* α-TeO$_2$ (space group P4$_1$2$_1$2, no. 92), S on the O site: DFT-HSE06 d$_{min}$(S–O), q = +4 1.56 Å, sulfur displacement from the lattice site in the +4 charge state 1.02 Å, d$_{min}$(S–Te), q = 0 2.33 Å, sulfur displacement from the lattice site in the 0 charge state 0.43 Å, d$_{min}$(S–Te), q = -2 2.35 Å, sulfur displacement from the lattice site in the -2 charge state 0.38 Å